{"formula": "K3Ca2USe6", "sg": "C2/m", "xc": "r2SCAN+rVV10", "largest spin moment within a sphere [μB]": 1.35}
{"formula": "Ba2CoPdN", "sg": "P4/mmm", "xc": "DFT-r2SCAN", "largest spin moment within a sphere [μB]": 1.40}
{"formula": "Nb3Mn8Ru", "sg": "P3m1", "xc": "DFT-r2SCAN", "largest spin moment within a sphere [μB]": 3.05}
{"formula": "Ca2MnTaO6", "sg": "P-1", "xc": "r2SCAN+U", "largest spin moment within a sphere [μB]": 3.33}
{"formula": "Rb2WBr4Cl2", "sg": "C2/m", "xc": "r2SCAN+U+rVV10", "largest spin moment within a sphere [μB]": 1.25}
{"formula": "Ti2MnRh9", "sg": "P4/mmm", "xc": "DFT-r2SCAN", "largest spin moment within a sphere [μB]": 3.75}
{"formula": "Mn5Rh6Ge", "sg": "Immm", "xc": "DFT-r2SCAN", "largest spin moment within a sphere [μB]": 3.95}
{"formula": "KTl3Pu2Se6", "sg": "C2/m", "xc": "r2SCAN+rVV10", "largest spin moment within a sphere [μB]": 4.32}
{"formula": "RbMgPuTe3", "sg": "P2_1/m", "xc": "r2SCAN+rVV10", "largest spin moment within a sphere [μB]": 4.95}
{"formula": "Sr2CuO2(CO3)", "sg": "I4/m", "xc": "r2SCAN+U", "largest spin moment within a sphere [μB]": 0.58, "mean spin splitting in the top 1 eV of filled states [eV]": 0.014, "mean spin splitting in the bottom 1 eV of empty states [eV]": 0.024, "best other order less best altermagnet [meV per magnetic atom]": -0.1}
{"formula": "Li3BiMnO6", "sg": "C2", "xc": "r2SCAN+U", "largest spin moment within a sphere [μB]": 2.63}
{"formula": "Ba3Yb2O5Cl2", "sg": "I4/mmm", "xc": "DFT-r2SCAN", "largest spin moment within a sphere [μB]": 0.92}
{"formula": "CeCuPb", "sg": "P6_3/mmc", "xc": "DFT-r2SCAN", "largest spin moment within a sphere [μB]": 1.07, "best other order less best altermagnet [meV per magnetic atom]": -5.9}
{"formula": "Y4Sc5", "sg": "Fmmm", "xc": "DFT-r2SCAN", "largest spin moment within a sphere [μB]": 0.44}
{"formula": "Nb3FeRu2", "sg": "Cmmm", "xc": "DFT-r2SCAN", "largest spin moment within a sphere [μB]": 2.33}
{"formula": "Mn(HSO4)2", "sg": "P21/c", "xc": "r2SCAN+U", "largest spin moment within a sphere [μB]": 4.29, "mean spin splitting in the top 1 eV of filled states [eV]": 0.005, "mean spin splitting in the bottom 1 eV of empty states [eV]": 0.009}